First-principles data

CaCoF<sub>6</sub> (R-3m), lattice parameters set to BaCoF<sub>6</sub> values; r²SCAN+rVV10; magnetic moment: 0.6 μB/atom